{"compound": "AsCa2Ge4P3", "space_group": "Pm, no. 6", "method": "SOGGA", "electronic DOS in a window of about ±0.2 eV centered on the Fermi energy [states/eV per atom]": 0.088}
{"compound": "LuCo2Ge2", "space_group": "I4/mmm", "system": "-3% uniaxial strain along [001]", "method": "GGA-PBEsol", "atomic volume [A^3/atom]": 14.7}
{"compound": "BaMgSn", "space_group": "P4/nmm", "method": "r²SCAN", "mass per unit volume [g/cc]": 4.679, "average nearest-neighbor distance [angstrom]": 3.214, "lattice constant a [angstrom]": 4.934, "length of lattice vector c [angstrom]": 8.173, "average Mg-site bond length (4 nearest neighbors) [angstrom]": 3.009}
{"compound": "Lu3Sb2Se2Y", "space_group": "Cm, no. 8", "method": "GGA-PBEsol", "atomic volume [A^3/atom]": 24.6}